First-principles data

Compound	Space group	Case	Functional	Result
Mg2Sc2Au3Zn	P-4m2	-	r²SCAN	D(E) averaged from about 0.4 eV below to about 0.4 eV above EF 0.463 states/eV per atom
ZrNb2Si2C5	P3m1	point defect B(C) (next to 4 Nb), 1 out of 20	HLE17	D(E) averaged from about 0.4 eV below to about 0.4 eV above EF 0.315 states/eV per atom
Pb2TaRuO6	R-3	-	PBEsol	lowest optical-branch frequency at the BZ center (negative for an imaginary mode) 42.24 cm^-1
Ti2V3Ir	R-3m	-	HSE06	mean atomic volume 14.7 A^3/atom
Sr2RhAuC	P4/mmm	-	GAM	computed band gap 0.00 eV
FeSb2O6	-	(100)-oriented film, thickness: approx. 9 Å	r²SCAN	work function 5.83 eV
Ba2CuGa3Ge4	P-4m2	neutral Ge interstitial, 30-atom cell	PBEsol	D(E) averaged from about 0.4 eV below to about 0.4 eV above EF 0.327 states/eV per atom
YCuSTe	P21/c	(010) surface, 11.0 Å film	MACE-MPA-0 (machine-learned potential)	surface energy 0.66 J/m²
YRuSi	P4/nmm	-	rMS-RPBEl	D(E) averaged from about 0.4 eV below to about 0.4 eV above EF 0.600 states/eV per atom
Mg2RhAu	P4/mmm	-	vdW-DF2	D(E) averaged from about 0.4 eV below to about 0.4 eV above EF 0.299 states/eV per atom
ordered BaSn0.5Ge0.5	P2_1/m	point defect V(Ge)^{0}, periodic cell with 32 atoms	BEEF-vdW	D(E) averaged from about 0.4 eV below to about 0.4 eV above EF 0.536 states/eV per atom
RuPdZnGa	F-43m	-	r²SCAN+rVV10	mean atomic volume 13.5 A^3/atom